{"compound": "clean Si(001)-2×1", "system": "reaction H2Se(g) → SeH* + H* (dissociative adsorption) at facing atoms of two dimer rows (bare Si and bare Si), 2.36 nm² cell", "method": "r2SCAN+rVV10", "remark": "a state with two lone dangling bonds may have a lower, spin-polarized form", "new Se-Si bond length in the product [Å]": 2.30, "new H-Si bond length in the product [Å]": 1.49}